Formula  Space group  Method  Result
tetragonal Zn5Ag4Zr  #123  r²SCAN  wavelength of the reflectance dip 460 nm; reflectance at the dip 49 %
tetragonal Zn4FeTi5  #123  r²SCAN  bulk modulus B0 121 GPa
K2AuPO4  P21/m  r²SCAN  distance to the convex hull 0.0 meV atom⁻¹; atomization energy per atom 4.49 eV/atom; ρ 4.54 g cm⁻³; energy of formation including the spin-orbit interaction -2.003 eV/atom
orthorhombic TiNa2SiS5  #36  r²SCAN  electric field gradient (EFG) Vzz at titanium nuclei 2.56 ×10²¹ V/m²; asymmetry parameter of the electric field gradient at Ti 0.66; magnitude of CQ(Ti) 15.3 MHz; highest pure quadrupole resonance frequency of titanium 3.13 MHz; electric field gradient (EFG) Vzz at silicon nuclei -3.89 ×10²¹ V/m²; asymmetry parameter of the electric field gradient at Si 0.20
Mn3SiC  Cmcm  r²SCAN  mean ε2 over 800–2500 nm (interband only, no Drude term) 32
rhombohedral GaZn2Pd4Ca  #166  r²SCAN  E_f -0.60 eV/atom
orthorhombic C14H9CuN6S  #40  r²SCAN+rVV10  distance to the convex hull 235 meV atom⁻¹; atomization energy per atom 5.26 eV/atom; ρ 1.81 g cm⁻³
monoclinic Mn7LaO12  -  r²SCAN+U  DOS at EF 0.14 per eV per atom
tetragonal Rh3Nb2Mg  #123  r²SCAN  DOS at EF 0.81 per eV per atom
Na3Tl2TaSe6  C2/m  r²SCAN+rVV10  DOS at the Fermi level (SOC included) 0.13 per eV per atom
tetragonal InAu5La  #129  r²SCAN  imaginary part of the interband dielectric function at 0.5 eV 65; imaginary part of the interband dielectric function at 0.75 eV 44; imaginary part of the interband dielectric function at 1 eV 35; imaginary part of the interband dielectric function at 1.25 eV 26; imaginary part of the interband dielectric function at 1.5 eV 24; imaginary part of the interband dielectric function at 2 eV 23
tetragonal MgAgAsO4  #82  r²SCAN  Ag 4d electron count per atom (filled states) 9.9; occupied Ag 4d band center relative to the valence band maximum -1.18 eV; As 4s electron count per atom (filled states) 0.5; occupied As 4s band center relative to the valence band maximum -8.98 eV; As 4p electron count per atom (filled states) 1.2; occupied As 4p band center relative to the valence band maximum -5.48 eV
orthorhombic RhFe5Ta6  #71  r²SCAN  μ0M 0.43 T; spin polarization ratio at the Fermi level 57 %
trigonal Mn2ZnK3F9  #164  r²SCAN+U  K 3p electron count per atom (filled states) 6.0; occupied K 3p band center relative to the valence band maximum -12.54 eV; Zn 3d electron count per atom (filled states) 10; occupied Zn 3d band center relative to the valence band maximum -4.56 eV; Mn 3d electron count per atom (filled states) 5.1; occupied Mn 3d band center relative to the valence band maximum -1.68 eV
RbKHgF6  P3m1  r²SCAN  Rb 4p electron count per atom (filled states) 6.0; occupied Rb 4p band center relative to the valence band maximum -6.98 eV; K 3p electron count per atom (filled states) 6.0; occupied K 3p band center relative to the valence band maximum -10.03 eV; Hg 5d electron count per atom (filled states) 9.3; occupied Hg 5d band center relative to the valence band maximum -5.59 eV
orthorhombic Au2Sr2Sb  #71  r²SCAN+rVV10  mean ε2 over 800–2500 nm (interband only, no Drude term) 9.8